First-principles data

Within DFT (PBEsol), the (010) face of Al<sub>4</sub>As<sub>3</sub>InSb<sub>2</sub> (Cm) (8.4 Å thick film) is found to have an E<sub>vac</sub> − E<sub>CBM</sub> of 4.21 eV.
Within hybrid DFT (HSE06), a neutral V interstitial in Ag3VS3Se (R3m) (32-atom cell) (remark: doubtful) is found to have a computed largest energy gap near the Fermi level of 0.938 eV.
The (110) face of Po<sub>2</sub>Rb<sub>3</sub>Se<sub>2</sub>Ta (Fmm2) (17.0 Å thick film) was studied in DFT (LDA), where its E<sub>surf</sub> equals 0.25 J m-2.
Si at the C position (Si<sub>C</sub>) in CN<sub>2</sub>Ta<sub>3</sub> (P-6m2) (site fraction 1/8) was studied in DFT (LDA), where its density of electronic states g(E) within roughly 0.4 eV on either side of the Fermi level equals 0.431 states/eV per atom.